First-principles data

According to DFT-r2SCAN, ScPd5Al2 (I4/mmm) has a DOS(EF) of 0.23 per eV per atom. At the DFT-r2SCAN level, Mg2Zn2Sn intermetallic (Cmmm) shows an unscreened free-carrier plasma energy ħω_p of 8.39 eV, a minimum unscreened plasma energy over polarizations of 7.50 eV, a lowest plasmon frequency of 12.41 eV, a −Re(ε)/Im(ε) at a wavelength of 633 nm of 0.35, an opaque-surface solar absorptance α_sol of 20 % and a visible transmittance T_vis at a film thickness of 10 nm of 13 %. At the DFT-r2SCAN level, Rh3Zn2Ga intermetallic (P4/mmm) shows an enthalpy of formation of -0.59 eV per atom. At the r2SCAN+U level, LiBaTiF6 (C2/c) shows an energy above hull (E_hull) of 21 meV per atom and a theoretical density of 3.73 g/cm³. At the DFT-r2SCAN level, NaH (Pm-3m) shows an average net Bader charge per Na atom of 0.84 e and an average net Bader charge per H atom of -0.84 e. At the r2SCAN+rVV10 level, TaS3 (C2/m) shows a 400–700 nm absorption cross section per volume of a sphere in water in the small-particle limit of 4.7 μm²/μm³ and a 700–1350 nm absorption cross section per volume of a sphere in water in the small-particle limit of 4.0 μm²/μm³. According to DFT-r2SCAN, CaZnOS (calcium zinc oxysulfide) (Pca21) has a Vzz(S) of 3.91 ×10²¹ V/m², a quadrupole asymmetry parameter for sulfur of 0.37, a magnitude of CQ(S) of 6.57 MHz and a maximum sulfur nuclear quadrupole resonance (NQR) frequency of 3.36 MHz. According to DFT-r2SCAN, GdZnSbO (P4/nmm) has a Gd spin moment magnitude (with SOC) of 6.83 μ_B. According to DFT-r2SCAN, BaAlSi4O3N5 (Cmc21) has a second-order elastic constant C44 of 93.4 GPa, a second-order elastic constant C55 of 95.8 GPa and a second-order elastic constant C66 of 46.9 GPa. At the DFT-r2SCAN level, Sc3Au4Ga2 intermetallic (C2/m) shows an unscreened free-carrier plasma energy ħω_p of 4.49 eV, a minimum unscreened plasma energy over polarizations of 3.57 eV, a lowest plasmon frequency of 12.18 eV, a −Re(ε)/Im(ε) at a wavelength of 633 nm of 0.04, an opaque-surface solar absorptance α_sol of 42 % and a visible transmittance T_vis at a film thickness of 10 nm of 32 %. At the DFT-r2SCAN level, Mg2Pt3Al2 (R-3m) shows a calculated electronic band gap of 0.00 eV. At the DFT-r2SCAN level, Ba3LaIn4 intermetallic (P4/mmm) shows an In 5s orbital occupancy per atom of 1.5, an occupied In 5s band center relative to the Fermi level of -5.08 eV, an In 5p orbital occupancy per atom of 2.5 and an occupied In 5p band center relative to the Fermi level of -1.15 eV. According to DFT-r2SCAN, Ag2CrSe2F (Pmmn) has a logarithmic volume derivative of the magnetic moment of 0.45 and an incompressibility K of 72.5 GPa. According to r2SCAN+rVV10, C14H14Br2O2Se (P-1) has a Vzz(Se) of -33.7 ×10²¹ V/m² and a quadrupole asymmetry parameter for selenium of 0.77. At the r2SCAN+rVV10 level, Rb4Au2BiSb (Amm2) shows an energy above hull (E_hull) of 0.0 meV per atom, an E_coh of 2.57 eV per atom, a theoretical density of 5.93 g/cm³ and a formation energy per atom including spin-orbit coupling of -0.514 eV per atom. According to r2SCAN+U, the barium neodymium molybdenum oxide Ba2NdMoO6 (C2/m) (remark: 4f levels left out) has a calculated electronic band gap of 0.96 eV. According to DFT-r2SCAN, CaIn6Sn5 intermetallic (Immm) has a 400–700 nm absorption cross section per volume of a sphere in water in the small-particle limit of 5.3 μm²/μm³ and a 700–1350 nm absorption cross section per volume of a sphere in water in the small-particle limit of 1.7 μm²/μm³. At the DFT-r2SCAN level, RhInBi (F-43m) shows an enthalpy of formation of -0.27 eV per atom. According to DFT-r2SCAN, Ti5TaIr2 intermetallic (P-4m2) has a logarithmic volume derivative of the magnetic moment of 2.02 and an incompressibility K of 191 GPa. According to DFT-r2SCAN, Sc2Ru5GaSi2 (P4/mbm) has an unscreened free-carrier plasma energy ħω_p of 3.49 eV, a minimum unscreened plasma energy over polarizations of 2.56 eV, a lowest plasmon frequency of 20.40 eV, an opaque-surface solar absorptance α_sol of 50 %, a visible transmittance T_vis at a film thickness of 10 nm of 26 % and a spectral width of the hyperbolic regime of 0.00 eV. At the r2SCAN+rVV10 level, BaAg2SiSe4 (I-42m) shows a theoretical density of 5.63 g/cm³. As measured, it has a density of 5.631 g/cm³ (tetragonal, calculated from X-ray cell). According to DFT-r2SCAN, Y4Cu2ZnAl (R-3m) has a mean Bader atomic volume of yttrium of 17.2 Å³, a mean Bader atomic volume of copper of 25.3 Å³, a mean Bader atomic volume of zinc of 28.0 Å³ and a mean Bader atomic volume of aluminum of 29.8 Å³. At the DFT-r2SCAN level, Ti5Sb3P (P63/mcm) shows a second-order elastic constant C11 of 229 GPa, a second-order elastic constant C12 of 90.0 GPa, a second-order elastic constant C13 of 80.0 GPa, a second-order elastic constant C33 of 160 GPa and a second-order elastic constant C44 of 67.4 GPa. At the DFT-r2SCAN level, Ca2Pd2In intermetallic (C2/c) (remark: metallic, and in good metals electrons carry most of the heat) shows a Wiedemann–Franz estimate of κe at T = 300 K of 37 W/m·K, a B/G of 2.45, a longitudinal wave velocity of 4.09 km s⁻¹, a shear-wave speed cs of 2.10 km s⁻¹, a vm of 2.35 km s⁻¹, a TD of 247 K and a minimum lattice thermal conductivity κ_min of 0.57 W/m·K. At the r2SCAN+U level, the magnesium iron oxide Mg4FeO5 (P-1) shows a Fe 3d orbital occupancy per atom of 6.2, a centroid of the occupied Fe 3d PDOS (E_VBM = 0) of -3.52 eV, an O 2p orbital occupancy per atom of 5.5 and a centroid of the occupied O 2p PDOS (E_VBM = 0) of -4.04 eV. At the DFT-r2SCAN level, V5Re4 intermetallic (I4/mmm) shows a volume of 13.8 Å3/atom. According to DFT-r2SCAN, V4Fe3Ru intermetallic (P4/mmm) has a mean Bader atomic volume of vanadium of 10.2 Å³, a mean Bader atomic volume of iron of 13.9 Å³ and a mean Bader atomic volume of ruthenium of 18.7 Å³. According to DFT-r2SCAN, the strontium gallium rhodium oxide Sr2GaRhO5 (Cmc21) has a volume of 12.8 Å3/atom. At the DFT-r2SCAN level, the palladium copper silicide Pd2Cu5Si (Pbam) shows a reflectivity (450 nm) of 54 %, a reflectivity (550 nm) of 59 %, a reflectivity (633 nm) of 66 % and a reflectivity (650 nm) of 67 %. At the DFT-r2SCAN level, Sr2DyCu2GaO7 (Ima2) shows a B/G of 1.96, a longitudinal wave velocity of 5.76 km s⁻¹, a shear-wave speed cs of 3.18 km s⁻¹, a vm of 3.54 km s⁻¹, a TD of 449 K and a minimum lattice thermal conductivity κ_min of 1.2 W/m·K. According to DFT-r2SCAN, the vanadium iridium silicide V12IrSi3 (Pmmm) has a real part of the dielectric function at 633 nm of -4.8 and an Im(ε) at 633 nm of 31. According to r2SCAN+rVV10, the sodium calcium gallium chloride NaCa2GaCl6 (R3) has an energy separation between the two highest valence bands of 1.42 eV.